Compound; Case; Theory; Remark; Result
m-Hf0.5Zr0.5O2 (-111) slab in vacuum (P21/c, 5 cation layers); alternating Hf and Zr planes, 6 H2O adsorbed per 44 Å² cell on each surface; PBEsol on r2SCAN+rVV10 geometries; the same calculation in r2SCAN+rVV10 missed its lab check; "E_surf (mean of both faces, relative to the crystal and free H2O at 0 K) -1.03 J m-2; adsorption energy per H2O relative to the bare film (negative if favorable) -0.987 eV"
gas-phase ligand exchange Rh(acac)(cod) + Zn(C2H5)2 → Rh(C2H5)(cod) + Zn(C2H5)(acac); acac: acetylacetonate, cod: 1,5-cyclooctadiene; r2SCAN-D4//ωB97X-D3(BJ); not checked against measurements; molar reaction enthalpy Δ_rH at T = 298 K 25.6 kJ/mol